Simulation summary

Formula, Space group, System, Theory, IP [eV]
HfO2, Pca21, "(100) surface, 5.2 Å film", PBE, 7.24